{"formula": "TaVMoO8", "sg": "Cm, monoclinic", "xc": "DFT (PBEsol)", "length of lattice vector a [Å]": 19.94, "b-axis lattice constant [Å]": 3.740, "cell parameter along the c axis [Å]": 3.907, "ρ [g/cm³]": 5.196, "⟨d_NN⟩ [Å]": 1.791, "cell angle beta (conventional cell) [degrees]": 90.61}